Within GGA-PBEsol, Sc$_3$FeN (space group Pm$\bar{3}$m) is found to have a net moment of 0.1 μB/atom.
Within HISS, Co$_2$Au$_5$Si (space group Pbam) is found to have a net moment of 0.5 μB/atom.
Co4FePtNi12 (space group P-1) (+1% uniaxial strain along [100]) was studied in GGA-PBEsol, where its net moment equals 1.0 μB/atom.
Within r²SCAN, Pu2Co (space group P-62m) (remark: doubtful: it relaxed to a cell whose proportions differ from the given one's by over 8%) is found to have a net moment of 3.5 μB/atom.
Fe2CoNi4 (space group Imm2) (on the lattice of Fe2PtNi4) was studied in HISS, where its net moment equals 1.6 μB/atom.
NiCo$_2$HfO$_6$ (space group R3) (+0.8% biaxial strain in the (0001) plane) was studied in GGA-PBEsol (remark: doubtful), where its net moment equals 0.2 μB/atom.
KMn2H7 (space group Cmmm) was studied in r²SCAN, where its net moment equals 0.7 μB/atom.
Co$_4$Ir$_2$MoW (space group Amm2) was studied in r²SCAN, where its net moment equals 0.5 μB/atom.
Within r²SCAN, V$_2$RuPt$_3$Si$_4$ (space group P$\bar{4}$m2) (at 15 GPa) is found to have a net moment of 0.3 μB/atom.
Mg$_2$In$_3$MnS$_8$ (space group R$\bar{3}$m) (at 0.5 GPa) was studied in HLE17, where its net moment equals 0.3 μB/atom.
Within optB86b-vdW, MnFe$_4$Pt$_3$Pd$_4$ (space group Pmmm) (remark: not the ground state) is found to have a net moment of 1.5 μB/atom.
FeRh$_2$In (space group P4/mmm) was studied in PBEsol+SOC, where its net moment equals 1.0 μB/atom.
Within r²SCAN+D3(BJ), C$_{20}$H$_{16}$Br$_4$FeS$_8$Se$_8$ (space group P$\bar{1}$) (+1% uniaxial strain along [010]) is found to have a net moment of 0.1 μB/atom.
Within r²SCAN, BaGdO$_6$I (space group P312) is found to have a net moment of 0.8 μB/atom.
C$_{26}$H$_{12}$Br$_4$FeO$_2$S$_{12}$ (space group C2/c) was studied in DFT-LDA, where its net moment equals 0.1 μB/atom.
Within GGA-PBEsol, Fe5Co2Ni (space group Cmm2) (+2% uniaxial strain along [100]) is found to have a net moment of 2.0 μB/atom.
Within r²SCAN, Y$_2$MnCu$_4$As$_3$ (space group P$\bar{4}$m2) is found to have a net moment of 0.4 μB/atom.
Within HSE, Ni$_7$Ga (space group I4/mmm) is found to have a net moment of 0.6 μB/atom.
manganese ditelluride (space group Pnnm) was studied in HSE, where its net moment equals 0.0 μB/atom.
Within r²SCAN, Mn$_2$TiS$_4$ (space group Cm) (+1.6% biaxial strain in the (001) plane) is found to have a net moment of 1.4 μB/atom.
Mn$_4$CoPtNi$_4$ (space group P4/m) (+2% biaxial strain in the (001) plane) was studied in GGA-PBEsol (remark: not the ground state), where its net moment equals 1.6 μB/atom.
Within GGA-PBEsol, SrTiNiAs$_2$ (space group C2) is found to have a net moment of 0.0 μB/atom.
Within WC, ZrCo2P2 (space group I4/mmm) is found to have a net moment of 0.2 μB/atom.
Mn$_4$Al$_4$Si$_3$Ge (space group I4mm) (spins ferromagnetic) was studied in r²SCAN, where its net moment equals 0.7 μB/atom.